Computed values

## CaInAl2As (space group P3m1), (11-20) surface, 4.4 Å film
PET-OMat-S (machine-learned potential) results
surface energy γ: 0.48 J m-2